Computed values

Y3IrSn (Cmcm), Ir-193 Mossbauer data; r²SCAN; Ir Mössbauer shift δ (w.r.t. Ir metal): 3.28 mm/s